## rhombohedral In6TeO12 (space group No. 148), missing O atom (V_{O}), site 18f at 0.02 0.22 0.4
r2SCAN with HSE06 band edges results
remark: further charges may be stable
(+2/0) charge transition level above the VBM: 2.79 eV
(+2/0) charge transition level below the CBM: 0.08 eV

## trigonal SrMg2As2 (space group No. 164), self-trapped hole
r2SCAN+rVV10 results
remark: no self-trapped carrier was found
self-trapping energy: 0.00 eV

## AgZnAsO4 (space group I-4), Ag on Zn's site
r2SCAN with HSE06 band edges results
remark: further charges may be stable
zero-phonon line (ZPL) for electron capture at q = 0: 1.42 eV
relaxation energy E_rel (electron capture, initial charge 0): 0.74 eV
average vibrational quantum for electron capture by a centre of charge 0: 52 meV
classical barrier for nonradiative electron capture in the 0 charge state: 0.16 eV
emission peak energy for radiative electron capture in charge state 0: 0.69 eV
300 K emission peak width (FWHM) for capture of a CBM electron by the 0 charge state: 0.53 eV

## monoclinic Ge2SiS4(110) surface (space group No. 14), top layer GeS, then S
r2SCAN+rVV10 results
isotropic surface stress f (tensile positive): 0.0 N/m